Calculated properties

* (V_N + 2F) defect near the interface of SiO$_{2}$ on the polar surfaces of GaN, 1.3 Å into the GaN from interface 1, the Ga face, (0001), of GaN against SiO2: r2SCAN (remark: one site in one model; one charge is only metastable; the same calculation in HSE06 missed its lab check) +1/0 trap level above the GaN valence band edge 2.50 eV
* N dangling bond (backed by two Si) near the interface of Si3N4 on GaN(1-100), 3.4 Å into the amorphous Si3N4 from interface 2: r2SCAN (remark: one site in one model; the same calculation in HSE06 missed its lab check) +1/0 trap level above the GaN valence band edge 1.27 eV
* N-vacancy–2H complex near the interface of an Al$_{2}$O$_{3}$ overlayer on GaN(0001), 1.5 Å into the GaN from interface 1, the Ga face, (0001), of GaN against Al2O3: HSE06 (remark: one site in one model; this method missed its lab check) +1/-1 trap level above the GaN valence band edge 2.89 eV
* gallium dangling bond back-bonded to three N atoms with an O atom added, near the interface of Al$_{2}$SiO$_{5}$ on GaN(0001), 0.8 Å into the GaN from interface 1, the Ga face, (0001), of GaN against Al2SiO5: TASK (remark: one site in one model; one charge is only metastable; a lower structure may be missing; the passivant also bonds to other atoms; includes a wider rearrangement of the stack; the same calculation in HSE06 missed its lab check) +1/0 trap level above the GaN valence band edge -0.81 eV, 0/-1 trap level above the GaN valence band edge -0.07 eV